InGaSSe in P3m1, +0.75% biaxial strain in the (0001) plane | PET-OMAD-S+D3(BJ) (machine-learned potential) | energy relative to the unstrained cell: 0.849 meV/atom | mean in-plane stress, positive in tension: 0.757 GPa
tetragonal BaZn2GaSn in I4mm, No. 107 | HSE06 | density of states within about 0.2 eV of the Fermi level: 0.267 states/eV per atom
FeSi in P6/mmm | HSE06 | density of states within about 0.2 eV of the Fermi level: 0.329 states/eV per atom | largest spin moment on one atom: 2.619 μB
hexagonal Y3ZnGa3Ge2 in P-62m, No. 189 | r²SCAN | calculated band gap: 0.00 eV
MgZn2Te3 in Cmc21 | optB88-vdW (remark: doubtful: it includes the strain energy of another functional's geometry) | energy of formation: -0.60 eV/atom
orthorhombic HfSi2 in Cmcm, No. 63, with the lattice vectors of NbSi2 | LDA | density of states within about 0.2 eV of the Fermi level: 0.186 states/eV per atom
tetragonal Zr3Ni in P4/mmm, No. 123 | MACE-MPA-0 (machine-learned potential) | energy of formation: -0.19 eV/atom
trigonal TiTaNbRu3 in P3m1, No. 156 | PET-MAD-S 1.6 (machine-learned potential) | bulk modulus: 181 GPa